Compound	Symmetry	Method	Remark	Formation energy [eV/atom]
AlGa3P2As2	P3m1	r2SCAN+rVV10	doubtful: it includes the strain energy of another functional's geometry	-0.5
LaYO2	R-3m	DFT (LDA)	-	-3.1
CuYTe2	P2/m	DFT-PBEsol	-	-0.9
ScAlO3 (scandium aluminate)	R-3c	RPA@r2SCAN	-	-3.5
InAl3O4Cl4	Fmm2	r2SCAN+D3(BJ)	-	-2.4
Cd3Ag3Al2	P-62m	LAK	doubtful: it includes the strain energy of another functional's geometry	0.2
LiCa2AgI6	R3	DFT-r2SCAN	-	-1.6
MoNbCu3Al3	P4mm	PET-OMAD-S (machine-learned potential)	-	-0.1
NbOI2 (niobium oxide diiodide)	C2/m	r2SCAN+D3(BJ)	-	-1.6
BaSr2Zn	P4/mmm	DFT (LDA)	doubtful: it includes the strain energy of another functional's geometry	0.0
SnZnRhIr	F-43m	r2SCAN-L	-	-0.3
CsRb2ReO4	I-4	DFT-PBEsol	-	-1.7